DFT results

## monoclinic Tl2Se5 (1 1 0) surface [C2/m], 12.3 Å film
HSE06 results
average nearest-neighbor distance ⟨dNN⟩: 2.579 Å
distance between the top and bottom atomic planes of the slab: 10.56 Å
shortest nearest-neighbor distance: 2.351 Å

## trigonal Hf3S4Se2 [P31m], 2D slab, 4 layers
HSE06+D3 results
average nearest-neighbor distance ⟨dNN⟩: 2.559 Å
distance between the outermost atomic planes: 21.26 Å
mean layer spacing: 6.082 Å

## tetragonal Nb3W2Mo (1 1 0) surface [P4mm], 9.0 Å film
r²SCAN results
average nearest-neighbor distance ⟨dNN⟩: 2.691 Å
distance between the top and bottom atomic planes of the slab: 6.855 Å
shortest nearest-neighbor distance: 2.622 Å

## SrRuSi2, (010) film, about 8 Å thick (on the ordered crystal's own axes), with Os for the outermost Ru
PBEsol results
average nearest-neighbor distance ⟨dNN⟩: 2.548 Å
distance between the outermost atomic planes: 6.522 Å
nearest-neighbor distance between a substituted site and the rest of the film: 2.306 Å

## aluminum monoselenide (AlSe), 2D slab
r²SCAN results
average nearest-neighbor distance ⟨dNN⟩: 2.452 Å
distance between the outermost atomic planes: 5.447 Å
lattice parameter a: 3.767 Å
cell length b: 22.18 Å
mean Se–neighbor distance (3 nearest neighbors): 2.457 Å

## SbAt3 [R-3], sheet, 1 layer
rVV10 results
average nearest-neighbor distance ⟨dNN⟩: 3.164 Å
distance between the outermost atomic planes: 3.756 Å
lattice parameter a: 7.627 Å

## trigonal BaMg2P2O8 (10-11) surface [P-3], 12.0 Å film
HSE06 results
average nearest-neighbor distance ⟨dNN⟩: 1.681 Å
distance between the top and bottom atomic planes of the slab: 10.63 Å
shortest nearest-neighbor distance: 1.511 Å

## LaCo2P2 [P4/nmm], (100) surface, 6.0 Å film
r²SCAN results
remark: doubtful
average nearest-neighbor distance ⟨dNN⟩: 2.387 Å
distance between the top and bottom atomic planes of the slab: 4.490 Å
shortest nearest-neighbor distance: 2.176 Å

## HfTiNi2Si2 [R3m], (11-20) surface, 7.9 Å film
r²SCAN results
average nearest-neighbor distance ⟨dNN⟩: 2.348 Å
distance between the top and bottom atomic planes of the slab: 6.160 Å
shortest nearest-neighbor distance: 2.272 Å

## PuOs2Si2 [I4/mmm], (100) surface, 4.1 Å film
PBEsol results
average nearest-neighbor distance ⟨dNN⟩: 2.481 Å
distance between the top and bottom atomic planes of the slab: 2.806 Å
shortest nearest-neighbor distance: 2.424 Å

## SrNiTeO6 [P312], (11-20) surface, 5.0 Å film
HSE06 results
average nearest-neighbor distance ⟨dNN⟩: 1.894 Å
distance between the top and bottom atomic planes of the slab: 4.304 Å
shortest nearest-neighbor distance: 1.764 Å

## YbAuSb, (10-10)-oriented film, about 8 Å thick, with Cu for the outermost Au
PBEsol results
average nearest-neighbor distance ⟨dNN⟩: 2.696 Å
distance between the outermost atomic planes: 6.760 Å
nearest-neighbor distance between a substituted site and the rest of the film: 2.490 Å

## monoclinic FeCo3Pt (0 1 0) surface [P2_1/m], 7.2 Å film
r²SCAN results
average nearest-neighbor distance ⟨dNN⟩: 2.419 Å
distance between the top and bottom atomic planes of the slab: 5.543 Å
shortest nearest-neighbor distance: 2.379 Å

## CaZn2GaSi, (100)-oriented film, about 8 Å thick (on the ordered crystal's own axes), with Ba for the outermost Ca
PBEsol results
average nearest-neighbor distance ⟨dNN⟩: 2.645 Å
distance between the outermost atomic planes: 6.723 Å
nearest-neighbor distance between a substituted site and the rest of the film: 3.361 Å

## scheelite samarium vanadate (1 0 1) surface, 9.3 Å film
PBEsol results
average nearest-neighbor distance ⟨dNN⟩: 1.806 Å
distance between the top and bottom atomic planes of the slab: 8.144 Å
shortest nearest-neighbor distance: 1.675 Å

## tetragonal Ti2Ni2Ga (1 0 1) surface [P4/mbm], 9.6 Å film
r²SCAN results
average nearest-neighbor distance ⟨dNN⟩: 2.394 Å
distance between the top and bottom atomic planes of the slab: 8.971 Å
shortest nearest-neighbor distance: 2.273 Å

## hexagonal Zr4AlC2Sb (11-20) surface [P-6m2], 6.7 Å film
r²SCAN results
average nearest-neighbor distance ⟨dNN⟩: 2.341 Å
distance between the top and bottom atomic planes of the slab: 5.805 Å
shortest nearest-neighbor distance: 2.148 Å

## FeIn2S4 [I-42m], (101) surface, 9.9 Å film
PBEsol results
average nearest-neighbor distance ⟨dNN⟩: 2.290 Å
distance between the top and bottom atomic planes of the slab: 8.739 Å
shortest nearest-neighbor distance: 2.195 Å

## rhombohedral BaPt2In (11-20) surface [R-3m], 9.3 Å film
r²SCAN results
average nearest-neighbor distance ⟨dNN⟩: 2.815 Å
distance between the top and bottom atomic planes of the slab: 7.233 Å
shortest nearest-neighbor distance: 2.669 Å

## Hf3Mn2Pd [P4/mmm], (110) surface, 6.7 Å film
r²SCAN results
average nearest-neighbor distance ⟨dNN⟩: 2.717 Å
distance between the top and bottom atomic planes of the slab: 4.818 Å
shortest nearest-neighbor distance: 2.655 Å

## monoclinic NaSnF2Br (0 1 0) surface [P2_1/m], 6.1 Å film
PBEsol results
average nearest-neighbor distance ⟨dNN⟩: 2.288 Å
distance between the top and bottom atomic planes of the slab: 4.114 Å
shortest nearest-neighbor distance: 2.104 Å

## cubic platinum (Pt) [Fm-3m], (3 1 1) surface plane, 3.5 Å film
r²SCAN results
average nearest-neighbor distance ⟨dNN⟩: 2.647 Å
distance between the top and bottom atomic planes of the slab: 2.150 Å
shortest nearest-neighbor distance: 2.645 Å

## tetragonal Mo2Ni (1 0 1) surface [I4/mcm], 7.4 Å film
r²SCAN results
average nearest-neighbor distance ⟨dNN⟩: 2.427 Å
distance between the top and bottom atomic planes of the slab: 5.760 Å
shortest nearest-neighbor distance: 2.410 Å

## HgZn3S3Te [P3m1], (11-20) surface, 8.0 Å film
HSE06 results
average nearest-neighbor distance ⟨dNN⟩: 2.358 Å
distance between the top and bottom atomic planes of the slab: 7.043 Å
shortest nearest-neighbor distance: 2.249 Å